Relaxed structures from a DFT study of these cases, among others:
- the reaction 1/2 Br2(g) → Br(surface) on initially bare Si0.5Ge0.5(100), with buckled dimers (p(2×2)), after adsorbing 1.6 Br per nm²
- the reaction Br(g) → Br(surface) on initially bare Si0.5Ge0.5(100), with buckled dimers (p(2×2)), after adsorbing 1.6 Br per nm²
- the reaction HBr(g) → Br(surface) + 1/2 H2(g) on initially bare Si0.5Ge0.5(100), with buckled dimers (p(2×2)), after adsorbing 1.6 Br per nm²
- the removal of one surface atom as SiBr(g) on initially bare Si0.5Ge0.5(100), with buckled dimers (p(2×2)), after adsorbing 1.6 Br per nm²
- the removal of one surface atom as Si(g) on bare Si0.5Ge0.5(100), with buckled dimers (p(2×2))
- the removal of one surface atom as Ge(g) on bare Si0.5Ge0.5(100), with buckled dimers (p(2×2))
- the reaction 1/2 Br2(g) → Br(surface) on initially bare Si0.5Ge0.5(100), with buckled dimers (p(2×2)), after adsorbing 3.3 Br per nm²
- the reaction Br(g) → Br(surface) on initially bare Si0.5Ge0.5(100), with buckled dimers (p(2×2)), after adsorbing 3.3 Br per nm²

They can include metastable forms and reference structures, such as a clean host or a free molecule. Learned potentials proposed many of the starting structures, and made any amorphous part.

The starting surface (Ge28H16Si28), relaxed in r2SCAN+rVV10 with the first 32 atoms held:
72
Lattice="11.0667 0 0 0 11.0667 0 0 0 29" pbc="T T F"
H 3.598 0.842 2.015
H 9.121 0.841 2.005
H 4.704 1.916 2.021
H 10.257 1.954 2.036
H 0.807 3.582 2.037
H 6.372 3.599 2.016
H 1.93 4.685 2.029
H 7.483 4.721 2.046
H 9.133 6.326 2.044
H 3.584 6.371 2
H 4.724 7.489 2.036
H 10.237 7.505 2.044
H 0.831 9.102 2.049
H 6.342 9.119 2.042
H 1.928 10.234 2.016
H 7.467 10.225 2.018
Ge 2.767 0 2.959
Ge 8.3 0 2.959
Si 0 2.767 2.959
Ge 5.533 2.767 2.959
Ge 2.767 5.533 2.959
Si 8.3 5.533 2.959
Si 0 8.3 2.959
Si 5.533 8.3 2.959
Si 1.383 1.383 4.343
Ge 6.917 1.383 4.343
Si 4.15 4.15 4.343
Ge 9.683 4.15 4.343
Si 1.383 6.917 4.343
Si 6.917 6.917 4.343
Ge 4.15 9.683 4.343
Ge 9.683 9.683 4.343
Si 2.71 2.829 5.672
Si 0.042 5.524 5.703
Ge 5.545 5.517 5.725
Ge 2.772 8.254 5.741
Si 8.24 8.327 5.685
Si 5.539 11.063 5.719
Ge 0.009 0.03 5.765
Ge 8.351 2.715 5.787
Ge 4.093 1.406 6.982
Ge 9.64 6.916 6.97
Si 1.42 9.679 7.049
Si 1.351 4.145 7.138
Si 6.957 4.138 7.056
Si 9.734 1.378 7.241
Ge 4.185 6.902 7.23
Ge 6.889 9.686 7.176
Ge 5.543 2.77 8.405
Si 8.278 5.544 8.353
Ge 11.052 8.32 8.385
Si 2.766 11.055 8.359
Si 0.043 2.764 8.578
Ge 2.73 5.491 8.624
Si 5.541 8.308 8.644
Ge 8.347 11.049 8.654
Si 1.485 1.33 9.843
Ge 9.615 4.201 9.868
Si 7.021 6.884 9.857
Si 4.059 9.739 9.851
Ge 6.988 1.519 10.033
Ge 4.068 3.985 10.04
Ge 1.45 7.081 10.01
Si 9.646 9.508 9.985
Si 4.861 0.703 10.648
Si 6.191 4.838 10.638
Si 0.647 10.36 10.611
Si 10.387 6.306 10.653
Ge 3.118 2.189 11.527
Ge 7.904 3.318 11.538
Ge 8.661 7.82 11.488
Ge 2.396 8.879 11.492

The surface at one coverage (Br2Ge28H16Si28), relaxed in r2SCAN+rVV10 with the first 32 atoms held:
74
Lattice="11.0667 0 0 0 11.0667 0 0 0 29" pbc="T T F"
H 3.598 0.842 2.015
H 9.121 0.841 2.005
H 4.704 1.916 2.021
H 10.257 1.954 2.036
H 0.807 3.582 2.037
H 6.372 3.599 2.016
H 1.93 4.685 2.029
H 7.483 4.721 2.046
H 9.133 6.326 2.044
H 3.584 6.371 2
H 4.724 7.489 2.036
H 10.237 7.505 2.044
H 0.831 9.102 2.049
H 6.342 9.119 2.042
H 1.928 10.234 2.016
H 7.467 10.225 2.018
Ge 2.767 0 2.959
Ge 8.3 0 2.959
Si 0 2.767 2.959
Ge 5.533 2.767 2.959
Ge 2.767 5.533 2.959
Si 8.3 5.533 2.959
Si 0 8.3 2.959
Si 5.533 8.3 2.959
Si 1.383 1.383 4.343
Ge 6.917 1.383 4.343
Si 4.15 4.15 4.343
Ge 9.683 4.15 4.343
Si 1.383 6.917 4.343
Si 6.917 6.917 4.343
Ge 4.15 9.683 4.343
Ge 9.683 9.683 4.343
Si 2.731 2.814 5.68
Si 0.043 5.512 5.699
Ge 5.524 5.541 5.718
Ge 2.765 8.267 5.743
Si 8.249 8.303 5.688
Si 5.548 11.055 5.714
Ge 0.011 0.031 5.77
Ge 8.346 2.727 5.785
Ge 4.106 1.367 7.006
Si 6.944 4.168 7.029
Ge 9.668 6.906 6.99
Si 1.365 4.144 7.125
Si 1.419 9.684 7.068
Si 9.726 1.39 7.236
Ge 4.165 6.917 7.243
Ge 6.886 9.667 7.16
Ge 5.509 2.852 8.375
Si 8.216 5.582 8.359
Ge 11.031 8.34 8.39
Si 2.751 11.06 8.407
Si 0.09 2.73 8.563
Ge 2.69 5.51 8.626
Ge 8.381 10.998 8.617
Si 5.519 8.34 8.656
Ge 9.723 4.243 9.825
Si 1.489 1.311 9.883
Ge 6.836 1.318 9.94
Si 7.025 6.956 9.874
Si 3.979 9.674 9.919
Ge 4.089 4.029 9.99
Ge 1.408 7.099 10.016
Si 9.738 9.549 9.972
Si 4.65 0.695 10.641
Ge 7.623 3.451 10.707
Si 10.317 6.406 10.659
Si 5.925 5.199 11.007
Si 0.499 10.576 11.046
Ge 3.075 2.305 11.518
Ge 8.634 7.933 11.475
Ge 2.308 8.865 11.556
Br 10.826 0.313 13.034
Br 5.671 5.571 13.199

The surface at one coverage (Br2Ge28H16Si28), relaxed in r2SCAN+rVV10 with the first 32 atoms held:
74
Lattice="11.0667 0 0 0 11.0667 0 0 0 29" pbc="T T F"
H 3.598 0.842 2.015
H 9.121 0.841 2.005
H 4.704 1.916 2.021
H 10.257 1.954 2.036
H 0.807 3.582 2.037
H 6.372 3.599 2.016
H 1.93 4.685 2.029
H 7.483 4.721 2.046
H 9.133 6.326 2.044
H 3.584 6.371 2
H 4.724 7.489 2.036
H 10.237 7.505 2.044
H 0.831 9.102 2.049
H 6.342 9.119 2.042
H 1.928 10.234 2.016
H 7.467 10.225 2.018
Ge 2.767 0 2.959
Ge 8.3 0 2.959
Si 0 2.767 2.959
Ge 5.533 2.767 2.959
Ge 2.767 5.533 2.959
Si 8.3 5.533 2.959
Si 0 8.3 2.959
Si 5.533 8.3 2.959
Si 1.383 1.383 4.343
Ge 6.917 1.383 4.343
Si 4.15 4.15 4.343
Ge 9.683 4.15 4.343
Si 1.383 6.917 4.343
Si 6.917 6.917 4.343
Ge 4.15 9.683 4.343
Ge 9.683 9.683 4.343
Si 2.727 2.817 5.678
Si 0.042 5.518 5.705
Ge 5.524 5.539 5.721
Ge 2.766 8.265 5.749
Si 8.247 8.303 5.686
Si 5.55 11.051 5.713
Ge 0.011 0.037 5.764
Ge 8.34 2.731 5.788
Ge 4.119 1.383 6.996
Si 6.954 4.183 7.041
Ge 9.668 6.922 6.996
Si 1.367 4.143 7.13
Si 1.418 9.697 7.064
Si 9.724 1.385 7.23
Ge 6.882 9.656 7.159
Ge 4.16 6.904 7.252
Ge 5.511 2.858 8.378
Si 8.234 5.586 8.373
Ge 0.012 8.329 8.396
Si 2.772 11.063 8.399
Si 0.064 2.743 8.559
Ge 2.686 5.502 8.648
Ge 8.383 10.985 8.607
Si 5.539 8.306 8.661
Ge 9.725 4.28 9.815
Si 1.493 1.348 9.881
Ge 6.832 1.302 9.926
Si 7.045 6.936 9.904
Si 3.994 9.648 9.903
Ge 4.087 4.013 10.005
Ge 1.298 7.031 9.993
Si 9.653 9.48 10
Si 0.644 10.36 10.613
Si 4.662 0.661 10.653
Ge 7.645 3.421 10.696
Si 5.94 5.161 11.011
Si 10.438 6.166 11.144
Ge 2.307 8.789 11.48
Ge 3.088 2.282 11.553
Ge 8.638 7.865 11.562
Br 0.053 5.293 13.116
Br 5.702 5.51 13.212

The surface at one coverage (Br4Ge28H16Si28), relaxed in r2SCAN+rVV10 with the first 32 atoms held:
76
Lattice="11.0667 0 0 0 11.0667 0 0 0 29" pbc="T T F"
H 3.598 0.842 2.015
H 9.121 0.841 2.005
H 4.704 1.916 2.021
H 10.257 1.954 2.036
H 0.807 3.582 2.037
H 6.372 3.599 2.016
H 1.93 4.685 2.029
H 7.483 4.721 2.046
H 9.133 6.326 2.044
H 3.584 6.371 2
H 4.724 7.489 2.036
H 10.237 7.505 2.044
H 0.831 9.102 2.049
H 6.342 9.119 2.042
H 1.928 10.234 2.016
H 7.467 10.225 2.018
Ge 2.767 0 2.959
Ge 8.3 0 2.959
Si 0 2.767 2.959
Ge 5.533 2.767 2.959
Ge 2.767 5.533 2.959
Si 8.3 5.533 2.959
Si 0 8.3 2.959
Si 5.533 8.3 2.959
Si 1.383 1.383 4.343
Ge 6.917 1.383 4.343
Si 4.15 4.15 4.343
Ge 9.683 4.15 4.343
Si 1.383 6.917 4.343
Si 6.917 6.917 4.343
Ge 4.15 9.683 4.343
Ge 9.683 9.683 4.343
Si 2.736 2.801 5.678
Si 0.057 5.508 5.698
Ge 5.519 5.543 5.718
Ge 2.75 8.28 5.747
Si 8.272 8.296 5.694
Si 5.556 11.043 5.711
Ge 11.048 0.057 5.756
Ge 8.328 2.743 5.794
Ge 4.148 1.382 7.007
Ge 9.697 6.893 7.011
Si 1.398 9.732 7.041
Si 1.359 4.113 7.113
Si 6.937 4.192 7.051
Ge 6.898 9.653 7.146
Si 9.699 1.397 7.243
Ge 4.149 6.917 7.233
Si 2.717 0.04 8.37
Ge 5.523 2.859 8.406
Si 8.229 5.595 8.376
Ge 11.042 8.411 8.401
Si 0.053 2.747 8.568
Ge 2.732 5.438 8.598
Si 5.554 8.292 8.629
Ge 8.338 11.008 8.622
Ge 9.66 4.248 9.816
Si 4.102 9.783 9.786
Ge 6.733 1.271 9.929
Si 1.506 1.382 9.886
Ge 1.197 6.825 9.922
Si 7.043 6.944 9.906
Ge 4.076 3.972 10.033
Si 9.634 9.51 9.986
Ge 7.598 3.364 10.712
Ge 2.085 8.912 10.676
Si 5.932 5.158 11.001
Si 0.373 10.666 10.961
Si 4.774 0.54 11.139
Si 10.308 6.156 11.161
Ge 3.042 2.296 11.617
Ge 8.591 7.927 11.574
Br 0.098 0.003 13.149
Br 0.03 5.327 13.102
Br 5.572 10.732 13.06
Br 5.684 5.552 13.193

The surface at one coverage (Br6Ge28H16Si28), relaxed in r2SCAN+rVV10 with the first 32 atoms held:
78
Lattice="11.0667 0 0 0 11.0667 0 0 0 29" pbc="T T F"
H 3.598 0.842 2.015
H 9.121 0.841 2.005
H 4.704 1.916 2.021
H 10.257 1.954 2.036
H 0.807 3.582 2.037
H 6.372 3.599 2.016
H 1.93 4.685 2.029
H 7.483 4.721 2.046
H 9.133 6.326 2.044
H 3.584 6.371 2
H 4.724 7.489 2.036
H 10.237 7.505 2.044
H 0.831 9.102 2.049
H 6.342 9.119 2.042
H 1.928 10.234 2.016
H 7.467 10.225 2.018
Ge 2.767 0 2.959
Ge 8.3 0 2.959
Si 0 2.767 2.959
Ge 5.533 2.767 2.959
Ge 2.767 5.533 2.959
Si 8.3 5.533 2.959
Si 0 8.3 2.959
Si 5.533 8.3 2.959
Si 1.383 1.383 4.343
Ge 6.917 1.383 4.343
Si 4.15 4.15 4.343
Ge 9.683 4.15 4.343
Si 1.383 6.917 4.343
Si 6.917 6.917 4.343
Ge 4.15 9.683 4.343
Ge 9.683 9.683 4.343
Si 2.72 2.802 5.669
Si 0.053 5.512 5.701
Ge 5.536 5.527 5.722
Ge 2.753 8.281 5.743
Si 8.274 8.299 5.698
Si 5.549 11.042 5.712
Ge 11.051 0.061 5.758
Ge 8.329 2.743 5.793
Ge 4.128 1.396 6.984
Ge 9.681 6.882 7.014
Si 1.39 9.72 7.04
Si 1.351 4.109 7.12
Si 6.948 4.178 7.073
Si 9.701 1.399 7.245
Ge 4.165 6.919 7.213
Ge 6.91 9.668 7.157
Si 2.732 0.022 8.356
Ge 5.542 2.783 8.373
Si 8.268 5.562 8.401
Ge 11.037 8.399 8.396
Si 0.004 2.792 8.593
Ge 2.728 5.463 8.572
Si 5.583 8.264 8.619
Ge 8.344 11.033 8.643
Si 1.401 1.313 9.844
Si 4.13 9.757 9.76
Ge 6.827 1.409 9.929
Ge 4.216 4.095 9.944
Ge 9.63 4.268 9.903
Ge 1.208 6.832 9.919
Si 7.078 6.927 9.902
Si 9.634 9.504 9.979
Ge 2.117 8.899 10.68
Si 0.371 10.6 11.013
Si 4.983 0.426 11.095
Ge 3.258 2.176 11.133
Ge 7.721 3.342 11.14
Si 6.035 5.16 11.078
Si 10.347 6.178 11.194
Ge 8.605 7.934 11.569
Br 5.48 5.789 13.142
Br 5.474 10.747 13.128
Br 0.124 5.532 13.167
Br 0.096 10.94 13.193
Br 2.784 2.674 13.343
Br 8.23 2.81 13.341

The surface at one coverage (Br6Ge28H16Si28), relaxed in r2SCAN+rVV10 with the first 32 atoms held:
78
Lattice="11.0667 0 0 0 11.0667 0 0 0 29" pbc="T T F"
H 3.598 0.842 2.015
H 9.121 0.841 2.005
H 4.704 1.916 2.021
H 10.257 1.954 2.036
H 0.807 3.582 2.037
H 6.372 3.599 2.016
H 1.93 4.685 2.029
H 7.483 4.721 2.046
H 9.133 6.326 2.044
H 3.584 6.371 2
H 4.724 7.489 2.036
H 10.237 7.505 2.044
H 0.831 9.102 2.049
H 6.342 9.119 2.042
H 1.928 10.234 2.016
H 7.467 10.225 2.018
Ge 2.767 0 2.959
Ge 8.3 0 2.959
Si 0 2.767 2.959
Ge 5.533 2.767 2.959
Ge 2.767 5.533 2.959
Si 8.3 5.533 2.959
Si 0 8.3 2.959
Si 5.533 8.3 2.959
Si 1.383 1.383 4.343
Ge 6.917 1.383 4.343
Si 4.15 4.15 4.343
Ge 9.683 4.15 4.343
Si 1.383 6.917 4.343
Si 6.917 6.917 4.343
Ge 4.15 9.683 4.343
Ge 9.683 9.683 4.343
Si 2.733 2.806 5.678
Si 0.048 5.509 5.7
Ge 5.52 5.545 5.72
Ge 2.752 8.284 5.748
Si 8.258 8.293 5.691
Si 5.553 11.045 5.716
Ge 0.004 0.045 5.762
Ge 8.331 2.742 5.79
Ge 4.115 1.369 7.003
Si 6.938 4.189 7.049
Ge 9.678 6.895 6.998
Si 1.375 4.131 7.122
Si 1.391 9.701 7.072
Si 9.716 1.395 7.225
Ge 4.158 6.93 7.236
Ge 6.897 9.656 7.159
Ge 5.523 2.832 8.371
Si 8.226 5.585 8.384
Ge 11.036 8.337 8.386
Si 2.759 11.057 8.396
Si 0.052 2.763 8.557
Ge 2.69 5.515 8.616
Ge 8.389 10.996 8.608
Si 5.552 8.298 8.656
Ge 9.731 4.3 9.831
Si 1.417 1.289 9.852
Ge 6.834 1.336 9.871
Si 7.073 6.965 9.914
Si 4.083 9.748 9.857
Ge 4.181 4.123 9.967
Ge 1.224 6.959 9.958
Si 9.681 9.488 9.96
Ge 7.697 3.404 10.732
Si 0.395 10.587 11.04
Si 5.001 0.44 11.109
Ge 3.262 2.179 11.148
Si 6.031 5.182 11.057
Ge 2.203 8.884 11.105
Si 10.373 6.197 11.19
Ge 8.624 7.947 11.569
Br 10.871 0.129 13.104
Br 5.71 10.968 13.141
Br 10.988 5.315 13.158
Br 5.78 5.514 13.242
Br 2.747 8.379 13.306
Br 2.789 2.659 13.363

The surface at one coverage (Br8Ge28H16Si28), relaxed in r2SCAN+rVV10 with the first 32 atoms held:
80
Lattice="11.0667 0 0 0 11.0667 0 0 0 29" pbc="T T F"
H 3.598 0.842 2.015
H 9.121 0.841 2.005
H 4.704 1.916 2.021
H 10.257 1.954 2.036
H 0.807 3.582 2.037
H 6.372 3.599 2.016
H 1.93 4.685 2.029
H 7.483 4.721 2.046
H 9.133 6.326 2.044
H 3.584 6.371 2
H 4.724 7.489 2.036
H 10.237 7.505 2.044
H 0.831 9.102 2.049
H 6.342 9.119 2.042
H 1.928 10.234 2.016
H 7.467 10.225 2.018
Ge 2.767 0 2.959
Ge 8.3 0 2.959
Si 0 2.767 2.959
Ge 5.533 2.767 2.959
Ge 2.767 5.533 2.959
Si 8.3 5.533 2.959
Si 0 8.3 2.959
Si 5.533 8.3 2.959
Si 1.383 1.383 4.343
Ge 6.917 1.383 4.343
Si 4.15 4.15 4.343
Ge 9.683 4.15 4.343
Si 1.383 6.917 4.343
Si 6.917 6.917 4.343
Ge 4.15 9.683 4.343
Ge 9.683 9.683 4.343
Si 2.724 2.804 5.674
Si 0.047 5.513 5.702
Ge 5.537 5.533 5.721
Ge 2.754 8.282 5.742
Si 8.257 8.301 5.688
Si 5.546 11.047 5.714
Ge 0.001 0.045 5.762
Ge 8.333 2.743 5.786
Ge 4.114 1.38 6.989
Ge 9.66 6.896 6.99
Si 1.364 4.127 7.126
Si 6.939 4.167 7.064
Si 1.401 9.705 7.064
Si 9.716 1.399 7.223
Ge 4.167 6.924 7.215
Ge 6.902 9.665 7.163
Ge 5.539 2.774 8.361
Si 8.28 5.543 8.38
Ge 11.053 8.322 8.363
Si 2.771 11.057 8.381
Si 0.035 2.765 8.572
Ge 2.729 5.493 8.59
Si 5.538 8.308 8.641
Ge 8.338 11.059 8.619
Si 1.437 1.3 9.829
Ge 6.834 1.421 9.923
Ge 4.218 4.094 9.924
Ge 9.649 4.225 9.866
Si 6.973 6.849 9.856
Ge 1.298 6.97 9.914
Si 9.771 9.622 9.895
Si 4.1 9.767 9.857
Si 5.017 0.45 11.12
Ge 3.275 2.184 11.117
Ge 7.752 3.329 11.142
Si 6.03 5.095 11.113
Si 10.558 6.032 11.138
Ge 8.823 7.772 11.1
Ge 2.24 8.883 11.104
Si 0.475 10.61 11.069
Br 10.979 0.121 13.127
Br 0.016 5.492 13.212
Br 5.474 5.665 13.174
Br 5.559 10.982 13.193
Br 2.751 2.713 13.308
Br 8.296 8.305 13.289
Br 2.718 8.395 13.315
Br 8.24 2.847 13.351

The surface at one coverage (Br10Ge28H16Si28), relaxed in r2SCAN+rVV10 with the first 32 atoms held:
82
Lattice="11.0667 0 0 0 11.0667 0 0 0 29" pbc="T T F"
H 3.598 0.842 2.015
H 9.121 0.841 2.005
H 4.704 1.916 2.021
H 10.257 1.954 2.036
H 0.807 3.582 2.037
H 6.372 3.599 2.016
H 1.93 4.685 2.029
H 7.483 4.721 2.046
H 9.133 6.326 2.044
H 3.584 6.371 2
H 4.724 7.489 2.036
H 10.237 7.505 2.044
H 0.831 9.102 2.049
H 6.342 9.119 2.042
H 1.928 10.234 2.016
H 7.467 10.225 2.018
Ge 2.767 0 2.959
Ge 8.3 0 2.959
Si 0 2.767 2.959
Ge 5.533 2.767 2.959
Ge 2.767 5.533 2.959
Si 8.3 5.533 2.959
Si 0 8.3 2.959
Si 5.533 8.3 2.959
Si 1.383 1.383 4.343
Ge 6.917 1.383 4.343
Si 4.15 4.15 4.343
Ge 9.683 4.15 4.343
Si 1.383 6.917 4.343
Si 6.917 6.917 4.343
Ge 4.15 9.683 4.343
Ge 9.683 9.683 4.343
Si 5.508 0.025 5.716
Si 2.787 2.744 5.676
Si 0.019 5.549 5.698
Ge 5.562 5.496 5.729
Ge 2.717 8.303 5.744
Si 8.286 8.267 5.684
Ge 0.024 0.033 5.763
Ge 8.297 2.785 5.784
Si 1.383 4.113 6.957
Ge 6.895 9.668 7.017
Si 9.716 1.438 7.121
Ge 4.132 6.887 7.117
Ge 9.649 6.891 7.119
Ge 4.155 1.387 7.176
Si 6.915 4.142 7.195
Si 1.418 9.732 7.158
Ge 8.306 0.021 8.399
Si 0.122 2.776 8.389
Ge 2.773 5.329 8.442
Si 5.519 8.309 8.418
Ge 11.006 8.404 8.499
Si 2.746 0 8.581
Si 8.222 5.553 8.559
Ge 5.55 2.82 8.67
Ge 1.461 6.938 9.672
Ge 9.665 4.028 9.775
Si 1.437 1.502 9.867
Si 6.814 6.961 9.858
Si 4.214 9.665 9.856
Si 9.648 9.803 9.876
Ge 6.993 1.312 10.02
Ge 4.029 4.065 10.154
Si 10.732 0.484 11.024
Si 5.03 6.062 11.122
Ge 3.282 7.779 11.066
Ge 7.83 8.791 11.056
Br 10.983 5.677 11.176
Si 6.017 10.466 11.159
Ge 8.958 2.177 11.273
Ge 3.136 2.166 11.556
Br 0.513 10.88 12.962
Br 1.889 3.444 13.167
Br 2.425 7.931 13.212
Br 8.623 8.328 13.195
Br 5.603 6.174 13.264
Br 5.407 10.442 13.292
Si 8.296 2.72 13.51
Br 6.092 2.816 13.493
Br 9.133 4.661 14.132
Br 8.857 1.166 14.957

The surface at one coverage (Br10Ge28H16Si28), relaxed in r2SCAN+rVV10 with the first 32 atoms held:
82
Lattice="11.0667 0 0 0 11.0667 0 0 0 29" pbc="T T F"
H 3.598 0.842 2.015
H 9.121 0.841 2.005
H 4.704 1.916 2.021
H 10.257 1.954 2.036
H 0.807 3.582 2.037
H 6.372 3.599 2.016
H 1.93 4.685 2.029
H 7.483 4.721 2.046
H 9.133 6.326 2.044
H 3.584 6.371 2
H 4.724 7.489 2.036
H 10.237 7.505 2.044
H 0.831 9.102 2.049
H 6.342 9.119 2.042
H 1.928 10.234 2.016
H 7.467 10.225 2.018
Ge 2.767 0 2.959
Ge 8.3 0 2.959
Si 0 2.767 2.959
Ge 5.533 2.767 2.959
Ge 2.767 5.533 2.959
Si 8.3 5.533 2.959
Si 0 8.3 2.959
Si 5.533 8.3 2.959
Si 1.383 1.383 4.343
Ge 6.917 1.383 4.343
Si 4.15 4.15 4.343
Ge 9.683 4.15 4.343
Si 1.383 6.917 4.343
Si 6.917 6.917 4.343
Ge 4.15 9.683 4.343
Ge 9.683 9.683 4.343
Si 2.748 2.768 5.663
Si 0.047 5.514 5.702
Ge 5.513 5.559 5.735
Si 8.278 8.294 5.665
Si 5.532 11.051 5.71
Ge 0.012 0.017 5.792
Ge 8.335 2.755 5.786
Ge 2.738 8.305 5.752
Ge 4.073 1.312 7.049
Ge 9.683 6.934 7.015
Si 1.414 4.116 7.055
Si 6.933 4.186 7.057
Ge 6.947 9.693 7.09
Si 9.724 1.407 7.21
Ge 4.116 6.952 7.237
Si 1.361 9.643 7.16
Ge 5.532 2.764 8.322
Si 8.267 5.578 8.4
Si 0.063 2.795 8.491
Ge 0.075 8.17 8.546
Si 5.58 8.393 8.546
Si 2.695 11.01 8.522
Ge 8.331 0.012 8.594
Ge 2.588 5.566 8.582
Ge 4.193 4.159 9.761
Ge 10.074 4.584 9.753
Si 6.98 6.974 9.821
Si 1.419 1.417 9.894
Ge 6.923 1.532 9.929
Si 4.274 9.851 9.877
Ge 9.793 9.649 9.956
Ge 0.9 6.482 10.213
Ge 7.999 3.638 10.667
Ge 3.256 2.381 11.144
Ge 6.021 5.176 11.056
Si 4.995 0.687 11.159
Si 8.433 8.162 11.226
Si 0.004 0.127 11.278
Br 3.47 8.246 11.265
Br 9.72 1.525 12.439
Br 9.457 6.752 12.641
Br 7.184 9.376 12.579
Br 1.122 10.205 12.922
Br 1.785 5.162 13.095
Si 3.309 3.537 13.262
Si 5.377 4.759 13.32
Br 4.97 0.36 13.386
Br 7.015 3.501 14.181
Br 5.096 6.542 14.599
Br 2.894 2.575 15.218

The surface at one coverage (Br12Ge28H16Si28), relaxed in r2SCAN+rVV10 with the first 32 atoms held:
84
Lattice="11.0667 0 0 0 11.0667 0 0 0 29" pbc="T T F"
H 3.598 0.842 2.015
H 9.121 0.841 2.005
H 4.704 1.916 2.021
H 10.257 1.954 2.036
H 0.807 3.582 2.037
H 6.372 3.599 2.016
H 1.93 4.685 2.029
H 7.483 4.721 2.046
H 9.133 6.326 2.044
H 3.584 6.371 2
H 4.724 7.489 2.036
H 10.237 7.505 2.044
H 0.831 9.102 2.049
H 6.342 9.119 2.042
H 1.928 10.234 2.016
H 7.467 10.225 2.018
Ge 2.767 0 2.959
Ge 8.3 0 2.959
Si 0 2.767 2.959
Ge 5.533 2.767 2.959
Ge 2.767 5.533 2.959
Si 8.3 5.533 2.959
Si 0 8.3 2.959
Si 5.533 8.3 2.959
Si 1.383 1.383 4.343
Ge 6.917 1.383 4.343
Si 4.15 4.15 4.343
Ge 9.683 4.15 4.343
Si 1.383 6.917 4.343
Si 6.917 6.917 4.343
Ge 4.15 9.683 4.343
Ge 9.683 9.683 4.343
Si 2.732 2.799 5.678
Si 0.036 5.529 5.682
Ge 5.555 5.504 5.718
Si 8.281 8.295 5.683
Si 5.57 11.057 5.691
Ge 11.06 0.053 5.75
Ge 8.278 2.752 5.832
Ge 2.756 8.267 5.77
Ge 4.202 1.412 6.984
Ge 9.664 6.893 7.022
Si 1.33 4.148 7.072
Si 1.395 9.735 7.064
Ge 6.973 9.714 7.116
Si 9.71 1.4 7.214
Si 6.819 4.108 7.182
Ge 4.175 6.843 7.207
Si 2.787 0.068 8.315
Si 8.259 5.497 8.378
Ge 11.037 8.389 8.41
Si 0.033 2.757 8.526
Si 5.613 8.316 8.485
Ge 5.323 2.837 8.636
Ge 2.825 5.284 8.57
Ge 8.389 0.01 8.678
Si 4.206 9.785 9.649
Si 1.759 1.656 9.729
Ge 1.405 6.896 9.724
Si 7.118 7.003 9.739
Ge 9.656 4.237 9.875
Ge 6.894 1.48 9.984
Si 9.89 9.739 10.067
Ge 3.514 3.564 10.306
Ge 2.334 8.88 10.776
Br 5.747 5.775 11.042
Si 10.743 6.014 11.038
Ge 0.791 10.851 11.021
Si 5.433 0.018 11.127
Ge 8.998 7.71 11.134
Ge 8.177 3 11.475
Br 10.011 1.776 12.425
Br 6.423 9.555 12.397
Br 4.069 1.141 12.49
Br 0.538 5.413 13.007
Br 8.252 7.076 13.294
Br 2.681 8.849 13.401
Si 1.001 10.517 13.422
Si 7.37 3.3 13.815
Br 5.446 4.34 14.156
Br 10.359 9.488 14.33
Br 7.1 1.232 14.559
Br 1.633 0.992 14.875
Br 8.88 4.174 15.166

The surface at one coverage (Br12Ge28H16Si28), relaxed in r2SCAN+rVV10 with the first 32 atoms held:
84
Lattice="11.0667 0 0 0 11.0667 0 0 0 29" pbc="T T F"
H 3.598 0.842 2.015
H 9.121 0.841 2.005
H 4.704 1.916 2.021
H 10.257 1.954 2.036
H 0.807 3.582 2.037
H 6.372 3.599 2.016
H 1.93 4.685 2.029
H 7.483 4.721 2.046
H 9.133 6.326 2.044
H 3.584 6.371 2
H 4.724 7.489 2.036
H 10.237 7.505 2.044
H 0.831 9.102 2.049
H 6.342 9.119 2.042
H 1.928 10.234 2.016
H 7.467 10.225 2.018
Ge 2.767 0 2.959
Ge 8.3 0 2.959
Si 0 2.767 2.959
Ge 5.533 2.767 2.959
Ge 2.767 5.533 2.959
Si 8.3 5.533 2.959
Si 0 8.3 2.959
Si 5.533 8.3 2.959
Si 1.383 1.383 4.343
Ge 6.917 1.383 4.343
Si 4.15 4.15 4.343
Ge 9.683 4.15 4.343
Si 1.383 6.917 4.343
Si 6.917 6.917 4.343
Ge 4.15 9.683 4.343
Ge 9.683 9.683 4.343
Si 2.754 2.768 5.657
Si 0.064 5.507 5.7
Ge 5.51 5.557 5.733
Si 8.282 8.293 5.663
Si 5.521 11.062 5.723
Ge 0.006 0.013 5.792
Ge 8.321 2.763 5.774
Ge 2.745 8.298 5.752
Ge 9.693 6.92 6.997
Ge 4.058 1.332 7.078
Si 1.451 4.122 7.058
Si 6.903 4.165 7.058
Ge 6.94 9.689 7.084
Si 9.715 1.433 7.184
Ge 4.133 6.951 7.244
Si 1.356 9.626 7.151
Si 8.254 5.562 8.348
Ge 5.501 2.792 8.395
Si 0.071 2.809 8.456
Ge 0.093 8.128 8.537
Si 2.653 11.013 8.517
Ge 8.308 0.051 8.55
Ge 2.622 5.572 8.612
Si 5.597 8.385 8.563
Ge 10.066 4.594 9.685
Si 7.033 6.945 9.808
Ge 9.802 9.684 9.825
Si 4.243 9.856 9.846
Si 1.382 1.44 9.891
Ge 4.223 4.206 9.911
Ge 6.889 1.511 9.964
Ge 0.9 6.44 10.23
Ge 8.039 3.605 10.635
Si 8.462 8.254 11.112
Si 10.994 0.113 11.231
Si 4.933 0.641 11.216
Ge 3.228 2.375 11.164
Ge 6.152 5.186 11.179
Br 3.386 8.238 11.185
Br 9.286 1.052 12.39
Br 6.987 9.297 12.383
Br 0.245 3.72 12.518
Br 9.757 7.213 12.589
Br 1.123 10.297 12.876
Si 2.338 3.391 13.158
Br 4.679 0.051 13.385
Br 2.957 5.521 13.443
Si 6.46 5.041 13.586
Br 8.524 4.42 14.127
Br 5.431 3.175 14.218
Br 5.978 6.76 14.882
Br 2.148 2.363 15.108
